gas-phase reaction e + AlCl(SH) → SH⁺ + AlCl + 2e / r²SCAN-D4//ωB97X-D3(BJ) (remark: not checked against measurements) / thermodynamic threshold energy at 0 K 12.67 eV
Si3≡C• dangling bond near the SiO<sub>2</sub>/4H-SiC polar-face interfaces, model 4, C-face (000-1) 4H-SiC under study at interface 2 with SiO<sub>2</sub>, defect depth 1.0 Å in the 4H-SiC / TASK (remark: one site in one model; one charge is only metastable; the same calculation in HSE06 failed its lab check) / Fermi level above the 4H-SiC VBM at which charge states +1 and 0 have equal formation energy -0.41 eV
interstitial C at the coincidence interface of Al3Sc(111) with N-terminated WC-type TaN(0001), one solute atom per 0.87 nm², matched at 1:4 surface cells, rotated by 0°, TaN strained by -1.6% and -1.6% / r2SCAN (remark: not checked against measurements; an idealized interface, with no sites tried inside the TaN; the conductor would break within itself first; the fracture surfaces are metastable) / bulk-to-free-surface segregation energy of an interstitial solute, bulk Al<sub>3</sub>Sc to Al<sub>3</sub>Sc fracture surface (negative ⇒ segregation favoured) -0.68 eV
Si in place of one Rh atom 0.7 Å below the stepped Rh(211) surface / RPBE on rescaled rev-vdW-DF2 geometries (remark: the same calculation in rev-vdW-DF2 missed its lab check on pure metals) / E<sub>sub</sub> (Si replacing Rh, solid Si and Rh as references) -2.01 eV / ΔE<sub>seg</sub> (this site minus the equivalent site at 4.5 Å depth) -0.88 eV
amorphous In-Ga-Zn-O (In:Ga:Zn = 3:1:1), O atom (bonded to 4 In; 3.74 Å from the defect) at interstitial H (charge +1; as a hydroxyl; nearest metals Zn at 2.4 Å, Zn at 2.4 Å, In at 2.6 Å, Zn at 2.8 Å and Zn at 2.9 Å) / r2SCAN (remark: such values missed their lab check; a learned potential made the glass) / ¹⁷O NMR quadrupolar coupling parameter C_Q 3.07 MHz / quadrupolar asymmetry parameter η<sub>Q</sub> 0.66
CuGeSc (space group P-62m), r2SCAN-relaxed structure / r²SCAN + spin-orbit coupling / ⟨v<sub>F</sub>⟩ 3.84 ×10⁵ m/s
gas-phase reaction Zn(C2H5)I → ZnHI + C2H4 / r²SCAN-D4//PBE0-D3(BJ) (remark: the same calculation in ωB97M-V missed its lab check on main-group barriers) / activation enthalpy ΔH‡ at 298 K, one step 193.0 kJ mol⁻¹
H2 adsorbed on bare W(110), coverage 0.88 per nm², intact / vdW-DF2 (remark: the same calculation in r2SCAN+rVV10 missed its lab check; partly dissociated, with a bond stretched by over 18%; at best metastable, as a reacted form is lower in r2SCAN+rVV10) / energy of adsorption, negative when adsorption is favorable -0.11 eV
P in place of one Al atom in the top plane of the Al-terminated γ-TiAl(110) surface, indices of the four-atom cell / BEEF-vdW on rescaled rev-vdW-DF2 geometries (remark: the same calculation in rev-vdW-DF2 missed its lab check on pure metals) / reaction energy of P-for-Al substitution by PH<sub>3</sub> gas, with 3/2 H<sub>2</sub>(g) and solid Al as by-products -1.37 eV / ΔE<sub>seg</sub> (this site minus the equivalent site at 5.5 Å depth) -0.86 eV
B<sub>2</sub>H<sub>6</sub> adsorbate on a bare β-Ga<sub>2</sub>O<sub>3</sub>(010) slab, not dissociated, surface concentration 0.73E14 cm-2 / HSE06-D3//r²SCAN+rVV10 (remark: not checked against measurements; the surface is metastable, as it has a lower form; at best metastable, as a reacted form is lower in r2SCAN+rVV10) / energy of adsorption, negative when adsorption is favorable -0.73 eV
4H-carborundum, H interstitial paired with a P-for-Si substitution, most stable geometry for each charge state / HSE06 (remark: not checked against measurements) / P<sub>min</sub> (q = 0), lowest principal value of the elastic dipole tensor P<sub>ij</sub> (P > 0 for expansion) -1.8 eV / intermediate eigenvalue of the elastic dipole tensor in charge state 0 (positive for lattice expansion) 0.0 eV / elastic dipole tensor, max. principal value (q = 0, > 0 for expansion) 1.9 eV
amorphous MoO3 with 4.1 OH per nm² (a model of molybdenum's native oxide), MoCl5 adsorbed on a full inhibitor layer of 3-hexyne (bound by hexyne + H* → C6H11*; 2.7 per nm²), 1.46 nm² cell / rev-vdW-DF2//r²SCAN+rVV10 (remark: not checked against measurements; one patch of a glass that a learned potential made) / molecular adsorption energy (negative if bound) -0.64 eV
V_O defect in amorphous Ga-Zn oxide, Ga/Zn = 1/1, number of atoms: 162, sample index: 7, Fermi level: CBM, reference: ½O<sub>2</sub> / HISS (remark: a learned potential made the glass; not checked against measurements) / formation energy of the most favorable site in the +2 charge state 4.14 eV / formation energy of the most favorable site in the 0 charge state 3.45 eV
Y-doped wurtzite GaN with Y on 16.7% of cation sites, (0001) monodomain film, in-plane biaxial strain -2%, a single quasi-random Ga<sub>40</sub>Y<sub>8</sub>N<sub>48</sub> configuration / r2SCAN (remark: not checked against measurements) / stiffness matrix element C11 306 GPa / stiffness matrix element C12 149 GPa / stiffness matrix element C13 120 GPa / stiffness matrix element C33 318 GPa / stiffness matrix element C44 68 GPa
α-quartz silicon dioxide (space group P3<sub>2</sub>21), Cu interstitial paired with a B-for-Si substitution, charge +1, spin 1/2, about C1 symmetry, nucleus: Si with 4 O at 1.58 to 1.65 Å, 2.78 Å from the atom with the most spin / r²SCAN on HSE06 geometries / local spin population from Voronoi analysis 0.001 electrons
unsupported (010) nanosheet comprising 6 cationic layers of m-Hf<sub>0.5</sub>Zr<sub>0.5</sub>O<sub>2</sub> (P21/c), Hf and Zr occupying alternate planes, O adatoms in a peroxide configuration, 2 per side per 27 Å² surface cell / HSE06 on r²SCAN+rVV10 geometries (remark: not checked against measurements; the k-mesh can miss a band edge) / ionisation potential averaged over the two faces 8.62 eV / EA (average of both surfaces) 3.75 eV / theoretical VBM–CBM gap (counting any surface states) 4.9 eV